{"formula": "fluorinated β-Ga2O3(010), with 11.6 F per nm²", "case": "ligand transfer F* + B(CH3)3 → CH3* + BF(CH3)2, which hands CH3 to a top Ga atom (originally bonded to 3 F and 2 O), 1.37 nm² cell", "xc": "r2SCAN+rVV10", "remark": "this method missed its lab check on barriers; the surface is metastable, as it has a lower form", "intrinsic barrier from the adsorbed state [eV]": 0.36, "energy of the TS referenced to the separated reactants [eV]": -0.27, "E_a,rev (from the adsorbed products) [eV]": 1.46, "overall activation energy with desorption included, taken as the largest climb from any state to a later one [eV]": 1.20}
{"formula": "c-BN", "case": "vacancy–silicon complex (VB–SiB), charge -1, spin 1/2, about Cs symmetry, nucleus: Si with 4 N at 1.62 to 1.74 Å, part of the defect, 3.97 Å from the atom with the most spin", "xc": "r2SCAN on HSE06 geometries", "integrated spin magnetization in the atom's Voronoi volume [electrons]": 0.004}
{"formula": "gas-phase reaction MoO₂BrF + HF → MoO₂F₂ + HBr", "xc": "PBE0-D3(BJ)//ωB97X-D3(BJ)", "remark": "the same calculation in ωB97M-V missed its lab check on transition metals' reaction enthalpies", "enthalpy of reaction at 298 K [kJ/mol]": 8.7}
{"formula": "near-interface As dangling-bond trap with Al, Ga and In back bonds (one of each) for Al₂O₃ on As-terminated In₀.₅Ga₀.₅As(001)", "case": "1.0 Å into the In0.5Ga0.5As from interface 2, the lower As-terminated (001) face of In0.5Ga0.5As against Al2O3, total charge 0, reaction: As• + H2S → As-SH + H", "xc": "LC-ωPBE", "remark": "one path at one site in one model; the released atom ends up bonded, not free; an end point may not be fully relaxed; the end is hardly a minimum; the climb out of an intermediate well exceeds this barrier; more than one step, with one saddle converged; HSE06 and r2SCAN have different tops; no saddle lies above both ends; not checked against measurements", "backward barrier [eV]": 0.49}
{"formula": "dehydrated amorphous SiO₂ surface exposing strained silicon atoms and bearing 1.4 free OH groups per square nanometer", "case": "C atom (bonded to 3 H and C; one of 2 alike) of intact adsorbed acetylacetone (enol), adsorbate coverage of 0.69 per nm²", "xc": "HSE06 ΔSCF on r2SCAN+rVV10 geometries", "remark": "not checked against measurements; one small patch, and a learned potential made the glass; the surface is metastable, as it has a lower form; at best metastable, as a reacted form is lower", "core-level C 1s binding-energy shift relative to C bonded to 3 H and C in gaseous Hacac, a mean over 2 such atoms [eV]": 0.28}
{"formula": "gas-phase dissociative ionization e⁻ + Hf(NMe2)(OH) → Hf(OH) + NMe2⁺ (rearranged) + 2 e⁻", "xc": "r2SCAN-D4//ωB97X-D3(BJ)", "remark": "not checked against measurements", "reaction threshold energy from thermochemistry at 0 K [eV]": 9.62}
{"formula": "(2×1) Ge(100) with one hydrogen atom chemisorbed on each atom of the surface dimers", "case": "etch step (*Ge)2(*GeH)Ge(OCH3) + HF(g) → (*Ge)2GeF(OCH3) + *GeH2 (HF breaking the Ge-Ge dimer bond), simulation box with 1.28 nm² in-plane area", "xc": "HSE06-D3(BJ)//r2SCAN+rVV10 with a ωB97M-V cluster correction", "remark": "not checked against measurements", "binding energy of the reactant to the surface (negative if bound) [eV]": -0.54, "product energy relative to the separated reactants [eV]": -0.61}
{"formula": "theta-Al₂O₃", "case": "silicon–silicon complex (SiAl–SiAl), charge -1, spin 1/2, on the Al site with 4 O at a mean 1.77 Å and the Al site with 6 O at a mean 1.93 Å, about Cs symmetry, nucleus: Al with 4 O at 1.77 to 1.82 Å, 2.72 Å from the atom with the most spin, mean of 2 alike", "xc": "HSE", "remark": "this charge is never the stable one; the isotropic part lacks core polarization", "²⁷Al principal hyperfine constant A_ii (smallest in magnitude) [MHz]": 64.4, "aluminum-27 A-tensor principal value ranked second by magnitude [MHz]": 64.7, "aluminum-27 A-tensor principal value with the largest magnitude [MHz]": 99.6}
{"formula": "arsenic vacancy near the interface between Al₂O₃ and Ga-terminated GaAs(001)", "case": "interface 1 (Al₂O₃ on the upper cation-terminated (001) face of GaAs), 1.7 Å into GaAs, bonded to 4 Ga", "xc": "TASK", "remark": "one site in one model; a metastable level in HSE06; the defect moves or rebonds away from this site; the same calculation in HSE06 missed its lab check", "E(-2/-3) − E_V, with E_V of GaAs [eV]": 0.57}
{"formula": "silicon dangling bond back-bonded to three oxygen atoms near the interface of SiO₂ with Si₀.₅Ge₀.₅(001) coherently strained to Si", "case": "3.6 Å into the amorphous SiO2 from interface 2, total charge 0, reaction: Si-H + HCl → Si-Cl + H2", "xc": "HISS", "remark": "one path at one site in one model; not checked against measurements", "energy of the reaction's starting structure, taking the isolated uncharged passivated site plus HCl in vacuum as zero [eV]": 0.06, "saddle-point energy measured from the neutral passivated site and a gas-phase HCl molecule at infinite separation [eV]": 1.91, "total-energy change from separated reactants to separated products [eV]": -0.68}
{"formula": "bare Co(0001)", "case": "reaction W(CO)5* → W(CO)4* + CO* (further dissociation; following W(CO)6 → W(CO)5* + CO*; the grafted W is bonded to three Co of the surface), 0.84 nm² cell", "xc": "RPBE//r2SCAN+rVV10", "remark": "not checked against measurements; the initial surface has a lower form", "energy of reaction [eV]": 0.17, "E_rxn to the product, at the best site located [eV]": -0.10}
{"formula": "Cu", "sg": "Fm3̄m", "case": "cleavage through a sheet of In on Cu sites in the (111) plane, indium sheet concentration 9.04/nm², equivalent to 1 in every 2 primitive planar cells, neutral supercell, split at an interlayer distance of 2.06 Å", "xc": "r²SCAN", "decohesion stress at 0.25 Å opening without atomic relaxation [GPa]": 10.9, "decohesion stress at 0.45 Å opening without atomic relaxation [GPa]": 12.7, "decohesion stress at 0.65 Å opening without atomic relaxation [GPa]": 12.1, "decohesion stress at 0.9 Å opening without atomic relaxation [GPa]": 10.3, "decohesion stress at 1.4 Å opening without atomic relaxation [GPa]": 5.91, "decohesion stress at 2.2 Å opening without atomic relaxation [GPa]": 1.90}